Computed values

β-silicon nitride [P63/m, hexagonal], oxygen–phosphorus defect pair (O_N–P_Si), charge 0, on the N site with 3 Si at 1.73 Å, atom: P with 3 N at 1.73 to 1.77 Å, part of the defect by PBEsol ΔSCF on r2SCAN geometries (remark: such values missed their lab check, which had only other elements) -> P 2p XPS chemical shift vs. P on the Si site (q = +1) -2.73 eV
zinc-blende indium phosphide [F-43m, cubic], gallium-for-phosphorus substitution, charge -2, atom: P with 4 In at 2.53 to 2.60 Å, 4.2 Å from the defect by PBEsol ΔSCF on r2SCAN geometries (remark: such values missed their lab check, which had only other elements; one k-point can split like atoms by about 0.3 eV) -> P 2p XPS chemical shift relative to the defect-free host -0.53 eV